First-principles data

gas-phase reaction WF6(NMe3) → WF6 + NMe3 / ωB97M-V//PBE0-D3(BJ) (remark: this method missed its lab check) / bond dissociation energy at 298 K (as an enthalpy): 47.3 kJ mol⁻¹ / ΔG_rxn at 298 K and 1 bar: -5 kJ mol⁻¹ / ΔG_rxn at 500 K and 1 bar: -41 kJ mol⁻¹ / ΔG_rxn at 700 K and 1 bar: -76 kJ mol⁻¹
H-transfer step from adsorbed CH3CH2CH2 to the Ru(10-11) surface, CH3CH2CH2* → CH3CHCH2* + H* / r2SCAN+rVV10//rev-vdW-DF2 (remark: the same calculation in rev-vdW-DF2 missed its lab check) / energy barrier for the surface reaction from the adsorbed initial state: 0.18 eV
perovskite-structured SrTiO3, (001) film clamped to the lattice of SrRuO3, space group Cc, pseudocubic axes a ≤ b / r2SCAN+rVV10 (remark: not checked against measurements; functionals disagree on how polar it is; the cell is polar, so this may be a frozen ferroelectric's response; its symmetry isn't settled; omits the quantum motion that keeps real SrTiO3 non-polar) / ionic polarization calculated from formal charges: 11.0 μC cm⁻²
gaseous TaEt5 / PBE0-D3(BJ) / permanent electric dipole moment: 1.92 D / ε_HOMO: -6.55 eV / calculated ΔE_HOMO-LUMO: 5.48 eV / E_ZPVE: 844.4 kJ mol⁻¹ / standard molar entropy S°_m(298 K): 566 J/(mol K) / strongest IR band position (harmonic): 3029 cm^-1
O2 adsorbed on bare monoclinic ZrO2(-111), coverage 0.75 per nm², intact / RPBE-D3//r2SCAN+rVV10 (remark: not checked against measurements) / adsorption energy (negative if bound): -0.09 eV
C2H2* → 2 CH* on I-precovered Rh(111) (4.0 I/nm²), 1.01 nm² surface supercell / rev-vdW-DF2 (remark: this method missed its lab check on clean surfaces' barriers; only an estimate, as no saddle converged; the clean surface's value is doubtful) / ΔΔE_TS (covered − clean, each vs. gas phase): 0.44 eV
gaseous Ru(CO)4(NMe3), name: tetracarbonyl(trimethylamine)ruthenium / binary-encounter-Bethe (BEB) theory on Hartree-Fock orbitals with an ωB97M-V threshold (remark: not checked against measurements; Hartree-Fock's electronic state may differ from DFT's) / total electron-impact ionization cross section Q_ion(50 eV): 22.7 Å² / total electron-impact ionization cross section Q_ion(70 eV): 25.0 Å² / total electron-impact ionization cross section Q_ion(100 eV): 25.3 Å² / total electron-impact ionization cross section Q_ion(200 eV): 21.2 Å² / total electron-impact ionization cross section Q_ion(500 eV): 13.0 Å² / total electron-impact ionization cross section Q_ion(1000 eV): 8.00 Å²
Cp2MoH2/O2/NH3 thermal ALD process for Mo on Mo(110), doses: 10 Pa for 2 s then 100 Pa for 10 s then 100 Pa for 10 s, with 5 s purges / a mean-field microkinetic model on optB88-vdW//rev-vdW-DF2 (worse than guessing on published processes) (remark: this model missed its lab check; the model has no sink for the precursor's carbon, so any that stays limits growth; saturation is unsure, as dense layers rebuild the surface; self-limited growth) / net number of Mo atoms deposited per unit area per cycle at 400 °C: 1.6 atoms/nm²
gas-phase dissociative ionization e⁻ + GaMe(OSiH3) → GaMe⁺ + SiH3O + 2 e⁻ / ωB97M-V//ωB97X-D3(BJ) (remark: not checked against measurements) / minimum energy thermochemically required for the reaction at 0 K: 10.87 eV
alpha-quartz silicon(IV) oxide, interstitial Hf, most stable configuration on the diffusion path / HSE06 (remark: depends on the cell's size; a rival form or path lies close; not checked against measurements) / lowest principal value of the elastic dipole tensor for q = +4, EF = E_VBM (positive = expansive): -14.1 eV / middle of the three eigenvalues of the elastic dipole P, charge state q = +4, Fermi level pinned at the VBM, P > 0 for expansion: -5.1 eV / largest principal value of the elastic dipole tensor in charge state +4 with the Fermi level at the VBM (positive for lattice expansion): -2.7 eV
Ir(211) with adsorbed CH2C(O)CHCHCHCH / RPBE//rev-vdW-DF2 (remark: the same calculation in rev-vdW-DF2 missed its lab check) / energy of formation from CH4(g), H2O(g) and H2(g): 6.84 eV
hydroxylated α-Al2O3 (0001) facet with bridge-bonded OH at a surface concentration of 15.3/nm², O atom (in a molecule with no bond to the surface; bonded to C; accepting 2 H bonds from O) of intact adsorbed acetic acid, surface concentration Γ = 0.73 nm⁻² / r2SCAN on r2SCAN+rVV10 geometries / ground-state partial charge on O from Bader analysis: -1.24 e / O Bader charge (core-hole state, incl. hole charge): -0.70 e / ΔN_Bader of the adsorbate (core-hole state minus ground state, overestimates charge transfer): 0.10
coherent epitaxial Re film on Zr(0001) / r2SCAN+rVV10 (remark: this method missed its lab check on wetting; the slab's magnetism may be an artefact) / per-atom energy of deposited monolayer 1 relative to the unstrained bulk metal (negative if the film wets the substrate): 1.50 eV / differential formation energy per atom of monolayer 2 (reference: unstrained bulk metal): 0.76 eV / differential formation energy per atom of monolayer 3 (reference: unstrained bulk metal): 1.00 eV / change in surface energy on adding the first monolayer, relative to the bulk metal: 2.65 J/m² / energy released per atom on forming the first monolayer from free gas-phase atoms (positive if exothermic): 6.46 eV / energy per film atom to move the first monolayer from on top of the substrate to just below its top layer: -1.15 eV
initially clean RuAl(110) after adsorption of 1.0 O atoms per nm², removal of one surface atom as AlO(g), surface unit cell of 1.00 nm² / r2SCAN+rVV10 (remark: not checked against measurements; an upper bound; r2SCAN+rVV10's magnetism here may be an artefact) / E_rem, lowest value among the sites found, any ligands sourced from the surface: 7.47 eV
elementary step SiClF3* → SiF3* + Cl* at the Co/Si-terminated (100) surface of CoSi / RPBE//rev-vdW-DF2 (remark: DFT didn't follow the whole path; the reactant is unbound in this method, so this means little) / energy barrier for the surface reaction from the adsorbed initial state: 0.56 eV
Si3N4 (amorphous, surface F: 4.3 nm⁻², surface NH: 4.3 nm⁻²), etch step (*N)SiF3 + HF(g) + HF(g) → *NH + HF(g) + SiF4(g) (HF breaking the last Si-N back bond, with a second HF as the proton's relay; once the site has reacted with 2 HF), at the Si atom initially coordinated to three F at 1.57, 1.57 and 1.58 Å and one N at 1.68 Å, breaking the 1.68 Å bond, 1.16 nm² supercell / RPBE//r2SCAN+rVV10 (remark: not checked against measurements; a lower adsorbed state, with the proton already passed, may exist; one patch of a glass that a learned potential made; one site of one small amorphous model; the reference surface relaxed to a lower form; the surface is metastable, as it has a lower form) / combined adsorption energy E_ads of both molecules in the pre-reaction complex (negative if favourable): -0.35 eV